Simulation summary

* tetragonal BiIr₂Hf₂Sb (space group P4̄m2): r2SCAN volume 21 Å³/atom
* monoclinic GaIn₂P₂Sb (space group Cm): PET-OMat-S (machine-learned potential) shear modulus (Hill average) 28.48 GPa, Young's modulus (Hill average) 72.38 GPa, Poisson's ratio (Hill average) 0.271, Vickers hardness (empirical estimate) 4.301 GPa, longitudinal speed of sound in a polycrystal 4.305 km/s, transverse speed of sound in a polycrystal 2.414 km/s
* SrPbS2 (space group P4/mmm): MS1 hole mass (harmonic mean over directions) 0.157 m_e
* tetragonal NiLa₂O₂ (space group I4/mmm): HSE06 formation energy -2.3 eV/atom
* tetragonal CuWNbTa (space group P4mm): optB88-vdW volume 16 Å³/atom
* monoclinic Sn₃Cd₂O₈ (space group C2/m), at p = 4.5 GPa: r2SCAN static dielectric constant 10
* tetragonal WGe₂ (space group I4/mmm): r2SCAN lowest optical phonon at the zone centre (negative if imaginary) 167.9 cm⁻¹
* rhombohedral GeC (space group R3̄m), +3% (101̄0) biaxial strain: PET-OMat-S (machine-learned potential) energy relative to the unstrained cell 24.80 meV/atom, mean in-plane stress, positive in tension 9.778 GPa
* monoclinic Al₄RhIr (space group C2/m): HSE06 (remark: without LO-TO splitting) highest zone-center phonon frequency 445 cm-1
* VRh7 (space group Fm-3m): WC density of states within about 0.2 eV of the Fermi level 0.975 states/eV per atom
* orthorhombic TiV₃C₄ (space group Cmmm): PBEsol volume 9 Å³/atom
* rhombohedral Ti₂InC (space group R3m), with the lattice vectors of MgTi₂C: HSE06 (remark: without LO-TO splitting) highest zone-center phonon frequency 651 cm-1
* anticotunnite Li₂O, ε_[010] = -1%, uniaxial: HSE06 computed smallest direct gap 7.609 eV
* AlB5P5As (space group Pm): PBEsol transverse speed of sound in a polycrystal 5.435 km/s, elastic Debye temperature 757.9 K
* Ca2Ir2AlSi (space group P4mm): TM density of states within about 0.2 eV of the Fermi level 0.464 states/eV per atom
* Fe3GaSi2 (space group P6/mmm), +1.6% biaxial strain in the (0001) plane: PBEsol+DMFT largest lasting moment of a d shell in the paramagnet 1.084 μB, largest instantaneous moment of a d shell 1.941 μB, mass enhancement of the quasiparticles 2.774